{"formula": "intermediate in the aqueous cleavage of the Si-O bond of Si(CH(CH3)2)(OH)2-OSiH3 (a cluster model of a low-k film or a silane's monolayer) by F⁻", "case": "3 further explicit waters, etchant at 1 mol/L, associative path; at this point: adduct", "xc": "B3LYP-D4/C-PCM", "Si-O distance (bond to the leaving group) [Å]": 1.754, "Si-F distance (new bond) [Å]": 1.820, "angle between the new bond and the bond to the leaving group [degrees]": 172}
{"formula": "the gas-phase reaction Si(CH3)3(N(CH3)2) + Si(OH)2(OSiH3)2 → Si(CH3)3(OSi(OH)(OSiH3)2) + HN(CH3)2", "case": "second reactant: a molecular model of a geminal silanol; surface modeled: silica", "xc": "ωB97X-D3(BJ)", "Si-O distance (new bond in the first product) [Å]": 1.67, "Si-O Mayer bond order (new bond in the first product)": 1.02, "Hirshfeld charge on the Si at the reaction site in the first product [e]": 0.46, "H-N distance (new bond in the second product) [Å]": 1.01, "H-N Mayer bond order (new bond in the second product)": 0.98}